NaCuC2 (space group P4/mmm), -0.5% uniaxial strain along [100]; MACE-MPA-0 (machine-learned potential); strain-induced change in total energy: 0.059 meV atom⁻¹; tension-positive uniaxial stress: -0.208 GPa
FrFeF6 (space group R-3m), on the lattice of FrRuF6; HSE03; calculated bandgap energy: 3.85 eV
CoFBr (space group P21/m); rVV10 (remark: without LO-TO splitting); ω_max(Γ): 351 cm⁻¹
Rb3BrI2 (space group P-3m1); PBEsol; calculated minimum direct band gap: 3.736 eV
ordered Mg0.8Zn0.2Se (space group I4/m); WC; calculated bandgap energy: 1.15 eV
ZrS2 (space group R-3m), +1.5% biaxial strain in the (0001) plane; vdW-DF2; mean atomic volume: 25.8 Å3/atom
PbCl4 (lead(IV) chloride) (space group C2/c), at 3 GPa; evGW@r2SCAN; calculated bandgap energy: 3.75 eV
AgCuSb2 (space group Amm2); PBEsol (remark: without LO-TO splitting); ω_max(Γ): 198 cm⁻¹